- methylated a-SiO<sub>2</sub> slab modeling SiOCH, bearing 2.8 Si-CH<sub>3</sub> groups and 1.4 OH groups per nm², reaction Si(OH)(OtBu)3 → C12H27O4Si* + H* (by O-H scission, opening one of the surface's Si-O bonds; Si(OH)(OtBu)3 = tris(tert-butoxy)(hydroxy)silane), 10 Pa gas pressure, 1.45 nm² cell: transition-state theory on ωB97M-V//r2SCAN+rVV10 (remark: r2SCAN+rVV10 missed its lab check on sticking probabilities; a lower path may exist; one patch of a glass that a learned potential made; the slab may have a lower form; with estimated vibrations) lg(k/s⁻¹) for the reaction starting from the adsorbed state, 250 °C -2.2